First-principles data

## orthorhombic TiMoPd₆ [Pmm2], neutral vacancy on the palladium sublattice (site 3 of 4), cell size N_atoms = 32
r²SCAN results
mean density of states in a window of roughly ±0.4 eV centred on EF: 0.654 states/eV per atom

## orthorhombic Sc₂Pd₈Zn₂InGa₃ [Immm]
optB88-vdW results
mean density of states in a window of roughly ±0.4 eV centred on EF: 0.375 states/eV per atom

## RuCo2CuAl4 [C2/m], Mn substituting for Co, 1 in 8
r²SCAN+rVV10 results
mean density of states in a window of roughly ±0.4 eV centred on EF: 0.397 states/eV per atom

## Ca3Hf2ZrAs6 [C2/m]
MS-PBEl results
mean density of states in a window of roughly ±0.4 eV centred on EF: 0.151 states/eV per atom

## orthorhombic Ba₂Pd₃Ga₄Sn [C222], neutral hydrogen interstitial, cell size N_atoms = 30
HSE results
mean density of states in a window of roughly ±0.4 eV centred on EF: 0.401 states/eV per atom

## tetragonal Ta₂CuAl₅ [P4/mmm], neutral vacancy on the aluminum sublattice (next to 8 Al and 4 Ta), cell size N_atoms = 32
HSE03 results
mean density of states in a window of roughly ±0.4 eV centred on EF: 0.553 states/eV per atom

## monoclinic Au₃Cu₁₂Zn₁₀Ag₂ [C2], widely separated impurity pair
HISS results
remark: doubtful
mean density of states in a window of roughly ±0.4 eV centred on EF: 0.243 states/eV per atom

## monoclinic Pd₃NiGe₄ [Pm], arsenic-for-germanium substitution (next to 2 Ge, 2 Ni and 4 Pd), substitution level 1/16
HSE results
mean density of states in a window of roughly ±0.4 eV centred on EF: 0.248 states/eV per atom

## hexagonal Hf₄AlC₃ [P6₃/mmc], neutral hydrogen interstitial, cell size N_atoms = 48
GGA-PBEsol results
mean density of states in a window of roughly ±0.4 eV centred on EF: 0.208 states/eV per atom

## Mg5Pd4In4 [P-1], neutral Mg-on-In antisite, 26-atom cell
r²SCAN results
remark: doubtful
mean density of states in a window of roughly ±0.4 eV centred on EF: 0.254 states/eV per atom

## Nb3In [Pm-3n], Zr substituting for Nb, 1 in 24
GGA-PBEsol results
mean density of states in a window of roughly ±0.4 eV centred on EF: 1.275 states/eV per atom

## tetragonal Ca₂Rh₃AlSi₄ [P4̄m2]
WC results
mean density of states in a window of roughly ±0.4 eV centred on EF: 0.506 states/eV per atom

## monoclinic CaMg₈Rh₄ [C2/m], neutral vacancy on the magnesium sublattice (next to 6 Mg and 4 Rh), cell size N_atoms = 26
GGA-PBEsol results
mean density of states in a window of roughly ±0.4 eV centred on EF: 0.585 states/eV per atom

## tetragonal SrRhGa₆ [P4/mmm], neutral vacancy on the gallium sublattice (5-fold site), cell size N_atoms = 32
HSE results
mean density of states in a window of roughly ±0.4 eV centred on EF: 0.327 states/eV per atom

## monoclinic ordered Hf₀.₄Zr₀.₆C [C2/m]
HSE results
mean density of states in a window of roughly ±0.4 eV centred on EF: 0.104 states/eV per atom

## hexagonal YCuAl [P6̄2m]
MGGAC results
mean density of states in a window of roughly ±0.4 eV centred on EF: 0.484 states/eV per atom

## tetragonal LaZnSi [I4₁md]
BEEF-vdW results
mean density of states in a window of roughly ±0.4 eV centred on EF: 0.641 states/eV per atom

## orthorhombic Sr₂LaRh₄Sb₃ [C222], nickel-for-rhodium substitution (site 1 of 3), substitution level 1/12
r²SCAN results
mean density of states in a window of roughly ±0.4 eV centred on EF: 0.571 states/eV per atom

## tetragonal Ba₂Nb₅O₉ [P4/mmm], antimony-for-niobium substitution (5-fold site), substitution level 1/10
DFT-LDA results
mean density of states in a window of roughly ±0.4 eV centred on EF: 0.229 states/eV per atom

## rhombohedral HfZr₃Ir₂Ga₆ [R3m]
GGA-PBEsol results
mean density of states in a window of roughly ±0.4 eV centred on EF: 0.657 states/eV per atom
ΔE_mix vs. R3̄m Hf₂IrGa₃ and R3̄m Zr₂IrGa₃: 0.311 meV/atom

## tetragonal YZr₂Ga₉ [P4/mmm], niobium-for-zirconium substitution, substitution level 1/4
HSEsol results
mean density of states in a window of roughly ±0.4 eV centred on EF: 0.348 states/eV per atom

## AlB2-type NbB₂ [P6/mmm], bromine-for-boron substitution, substitution level 1/16
optPBE-vdW results
mean density of states in a window of roughly ±0.4 eV centred on EF: 0.364 states/eV per atom

## tetragonal LiIn₂BiSe₂ [I4̄m2]
DFT-LDA results
remark: doubtful
mean density of states in a window of roughly ±0.4 eV centred on EF: 0.130 states/eV per atom

## WMo3 [Pm-3n], neutral Mo vacancy, 32-atom cell
HSE results
mean density of states in a window of roughly ±0.4 eV centred on EF: 0.472 states/eV per atom